Simulation summary

compound & symmetry & system & method & remark & result \\
\hline
yttrium-doped Hf$_{0.75}$Zr$_{0.25}$O$_2$, antipolar orthorhombic phase (Pbca), 12.5% of cation sites doped, 3.12% of oxygen sites vacant as compensation & - & stress-free, one quasi-random Hf21Zr7Y4O62 cell & HSE06 on r2SCAN+rVV10 geometries & not checked against measurements & calculated bandgap (counting any defect levels) 5.40 eV \\
zinc-blende GaP & F-43m, no. 216 & pair made of an O substitutional on P and a S substitutional on P, charge +1, spin 1/2, about Cs symmetry, nucleus: Ga with 4 P at 2.35 to 2.36 Å, 3.93 Å from the atom with the most spin, mean of 2 alike & PBEsol on HSE06 geometries & this charge is never the stable one; the isotropic part lacks core polarization & gallium-69 contact hyperfine constant 82.5 MHz; anisotropic part (A∥ − a$_{iso}$)/2 of the ⁶⁹Ga hyperfine interaction 5.02 MHz \\
initially bare Ru(10-10), after adsorbing 17.4 S per nm² & - & 0.92 nm² cell & r2SCAN+rVV10 & a rebuilt layer, which a real surface needn't reach; r2SCAN+rVV10's magnetism here may be an artefact; this method missed its lab check on level shifts & work function Φ 5.30 eV; work function change relative to the unmodified surface 0.44 eV \\
amorphous In-Ga-Zn oxide (In:Ga:Zn = 1:4:1) & - & Ga atom (bonded to 5 O; to 4 O without the defect; 3.96 Å from the defect) at interstitial H (charge -1; as H on metal; nearest metals Ga at 1.6 Å, Zn at 2.4 Å, Ga at 2.8 Å, Zn at 2.9 Å and Ga at 3.0 Å) & DFT-r2SCAN & not checked against measurements; a learned potential made the glass; usually not the lowest form at this charge; without the cell's charged background, about 0.2 eV higher per unit of positive charge; with the core hole its sign may differ & initial-state gallium 1s core-electron binding energy minus its mean value in the film without defects 0.16 eV; initial-state ΔBE(Ga 1s) vs. the same atom without the defect -0.38 eV \\
cubic Y2O3 & Ia-3 & Cu on Y's site, charge +2, spin 1, on the Y site with 6 O at a mean 2.28 Å, about C1 symmetry, nucleus: O with 4 Y at 2.24 to 2.33 Å, 2.8 Å from the atom with the most spin & DD-PBE0 on HSE06 geometries & a lower, rearranged state exists & a$_{iso}$(¹⁷O) -2.12 MHz; A$_{dip}$(¹⁷O) (A∥ = A$_{iso}$ + 2A_dip) -3.09 MHz; eQV_zz/h at the ¹⁷O nucleus -0.86 MHz; net unpaired spin inside the atomic Voronoi polyhedron 0.033 electrons \\
SiO2 on Si0.75Ge0.25(110) strained to Si & - & Si dangling bond (backed by three Si, a centre of the Pb family) with Sb in place of the Si near the interface, 0.8 Å into the Si0.75Ge0.25 from interface 2 & HISS & one site in one model; shallow levels aren't counted & stable charge state across the Si$_{0.75}$Ge$_{0.25}$ band gap 0.00 e \\
gaseous SbMe2(OSiMe3)⁺ & - & doublet, cation of: dimethyl(trimethylsiloxo)antimony & ωB97X-D3(BJ) & - & Hirshfeld charge of the antimony atom 0.75 e; charge per CH3 ligand (Hirshfeld) 0.11 e; Hirshfeld partial charge on OSiMe3 0.02 e; Hirshfeld spin population on the Sb atom 0.59; spin population (Hirshfeld) of each Me ligand 0.14; Hirshfeld α−β population on the OSiMe3 ligand 0.16 \\
a-Si$_4$O$_5$N$_2$ & - & reaction Si-N + H2 → Si-H + H-N of one molecule with one Si-N bond, at the bond with the lowest transition state found & r2SCAN on r2SCAN+rVV10 geometries & barely checked against measurements; a learned potential made the glass; probably about 0.2 eV too low, to judge by coupled cluster on molecules & E$_a$ (from the molecule's lowest state next to the bond) 0.89 eV \\
a bilayer of SnSSe (S-Sn-Se from the bottom) on SnSSe (Se-Sn-S from the bottom) in AcB CbA stacking & - & sites lettered from the bottom, anions in capitals & HSE06 on r2SCAN+rVV10 geometries & not checked against measurements & calculated bandgap 1.53 eV \\
Fe-doped wurtzite GaN with Fe on 4.17% of cation sites & - & stress-free, one quasi-random Ga46Fe2N48 cell, lowest unconstrained path found for polarization reversal in 48 formula units & r2SCAN+rVV10 & not checked against measurements & polarization reversal barrier 123.3 meV per formula unit \\
4H-SiC & - & pair made of a Ti substitutional on Si and interstitial C, 4H polytype, charge -1, spin 1/2, on the quasi-cubic site of Si, about Cs symmetry, nucleus: Si with 4 C at 1.85 to 1.90 Å, 2.89 Å from the atom with the most spin, mean of 2 alike & PBEsol on HSE06 geometries & - & net unpaired spin inside the atomic Voronoi polyhedron 0.005 electrons \\
amorphous mixed oxide of indium, gallium and zinc in the atomic proportions 1:3:6 & - & Ga atom (bonded to 4 O; 3.41 Å from the defect) at interstitial H (charge -1; as a hydroxyl; nearest metals Zn at 2.5 Å, Zn at 2.6 Å, In at 2.7 Å, In at 2.8 Å and In at 3.1 Å) & HSE06 on r2SCAN geometries & such values missed their lab check; a learned potential made the glass; metals trap two of the electrons, and in HSE06 such forms are almost never as stable as charge +1 & ⁷¹Ga QCC (C_Q) -23.1 MHz \\